Calculated properties

Tm2Te5O13 [P-1] by r²SCAN+rVV10 shifted to the HSE06 gap → n_∞ 2.09, high-frequency dielectric constant 4.37, real part of the complex refractive index at 589 nm 2.15, long-wavelength birefringence 0.058, optical anisotropy Δn (589 nm) 0.066, Abbe number 25
Cs2V2O5 [C2/m] by r²SCAN+U shifted to the HSE06 gap → n_∞ 1.93, high-frequency dielectric constant 3.73, real part of the complex refractive index at 589 nm 1.99, long-wavelength birefringence 0.078, optical anisotropy Δn (589 nm) 0.052, Abbe number 19
BaAg2GeS4 [I222] by r²SCAN shifted to the HSE06 gap → n_∞ 2.40, high-frequency dielectric constant 5.76, real part of the complex refractive index at 589 nm 2.55, long-wavelength birefringence 0.128, optical anisotropy Δn (589 nm) 0.158, direct absorption onset at α = 1 μm⁻¹ 3.05 eV
AgCO2 [P21/c] by r²SCAN shifted to the HSE06 gap → n_∞ 1.92, high-frequency dielectric constant 3.71, real part of the complex refractive index at 589 nm 1.97, long-wavelength birefringence 0.279, optical anisotropy Δn (589 nm) 0.304, Abbe number 26